First-principles data

We ran r2SCAN on MgVCoPd5 [P4/mmm, no. 123] and found that its ΔE_f is -0.3 eV per atom.
When Nb6MnPd [Pm-3, no. 200] is calculated with r2SCAN, the ΔE_f is -0.1 eV per atom.
When Mn2Ir [I41/amd] is calculated with r2SCAN, the ΔE_f is -0.4 eV per atom.
We ran r²SCAN+rVV10 on Cu2ZnSnO4 [I-42m, no. 121] and found that its ΔE_f is -1.0 eV per atom.
When LaBi3O6 [Cmcm] is calculated with r²SCAN+rVV10, the ΔE_f is -1.9 eV per atom.
When Pt2Ga2Te5 [P-3m1, no. 164] is calculated with r²SCAN+rVV10, the ΔE_f is -0.4 eV per atom.
We ran r2SCAN on KFe4O8 [I4/m] and found that its ΔE_f is -1.5 eV per atom.
We ran r2SCAN on Th2Rh2Ga [Immm, no. 71] and found that its ΔE_f is -0.9 eV per atom.
When Cs2Mn3S4 [Ibam] is calculated with HSE06, the ΔE_f is -1.3 eV per atom.
We ran r2SCAN on Nb4Tc2O15 [C2/c, no. 15] and found that its ΔE_f is -2.4 eV per atom.
We ran r2SCAN on AuSnO3 [Cmmm, no. 65] and found that its ΔE_f is -1.0 eV per atom.
When V2MoSe6 [P63/mmc, no. 194] is calculated with r²SCAN+rVV10, the ΔE_f is -0.8 eV per atom.
We ran r2SCAN on In2Si [C2/m, no. 12] and found that its ΔE_f is 0.0 eV per atom.
We ran r²SCAN+U on Na9Fe4Mo5O24(PO4) [R3m, no. 160] and found that its ΔE_f is -2.1 eV per atom.
When Ti2GeWN6 [P21/c, no. 14] is calculated with r2SCAN, the ΔE_f is -0.9 eV per atom.
We ran r²SCAN+rVV10 on Mn2InTiTe5 [P3, no. 143] and found that its ΔE_f is -0.6 eV per atom.
When orthorhombic tin selenide [Pnma, no. 62] (spin-restricted) is calculated with r²SCAN+rVV10, the ΔE_f is -0.5 eV per atom. In experiments on SnSe (Pnma), the formation enthalpy is -88.6 kJ/mol, or -0.459 eV/atom.
When Zn3Sb2As4 [P21/c, no. 14] is calculated with r²SCAN+rVV10, the ΔE_f is -0.1 eV per atom.
When MgMnIr [P4/nmm, no. 129] is calculated with r2SCAN, the ΔE_f is -0.4 eV per atom.
We ran r2SCAN on Os2HfGe [Fm-3m] and found that its ΔE_f is -0.3 eV per atom.
When CaBe4CN2 [R-3m, no. 166] is calculated with r2SCAN, the ΔE_f is -0.8 eV per atom.
We ran r2SCAN on K2Pt3TiI6Cl6 [C2/m, no. 12] and found that its ΔE_f is -1.1 eV per atom.
When Sr6Ge [P21/c, no. 14] is calculated with r2SCAN, the ΔE_f is -0.3 eV per atom.
When Be2AlP5 [I-4] is calculated with LAK, the ΔE_f is -0.4 eV per atom.
We ran r2SCAN on SrY2O4 [P-6] and found that its ΔE_f is -3.6 eV per atom.
When CaMgRh2O5 [P21/m, no. 11] is calculated with r2SCAN, the ΔE_f is -1.9 eV per atom.
We ran optB86b-vdW on GeMo2Te5 [R3m, no. 160] and found that its ΔE_f is -0.1 eV per atom.
When CrTa17N9 [Cm, no. 8] is calculated with r2SCAN, the ΔE_f is -1.0 eV per atom.
When CoZr3S6 [Cm, no. 8] is calculated with r2SCAN, the ΔE_f is -1.6 eV per atom.
We ran r²SCAN+rVV10 on CuMgNiCoSe4 [R3m, no. 160] and found that its ΔE_f is -0.5 eV per atom.
When zirconyl carbonate [P21/c, no. 14] is calculated with r2SCAN, the ΔE_f is -2.5 eV per atom.
When LaBiOSeS [P4/nmm, no. 129] is calculated with r2SCAN, the ΔE_f is -2.0 eV per atom.